Calculated properties

triclinic Mo₅Fe₄CoSr₁₀O₃₀ (P1) / r2SCAN+U / effective density of valence states at 300 K: 3.1e+20 per cm³ / distance to the next valence band of its spin: 0.01 eV / distance to the valence top of the other spin: 1.09 eV
Na3Sc3PuS8 (R-3m) / r2SCAN / effective density of valence states at 300 K: 4.3e+19 per cm³ / distance to the next valence band of its spin: 0.00 eV / distance to the valence top of the other spin: 0.55 eV
Rb2Ce2NpS6 (C2/m) / r2SCAN+rVV10 / effective density of valence states at 300 K: 8.3e+20 per cm³ / distance to the next valence band of its spin: 0.00 eV / distance to the valence top of the other spin: 1.97 eV
monoclinic C₁₂H₈FeMoN₂O₄ (P2₁/m) / r2SCAN+rVV10 / effective density of valence states at 300 K: 1.4e+20 per cm³ / distance to the next valence band of its spin: 0.13 eV / distance to the valence top of the other spin: 1.40 eV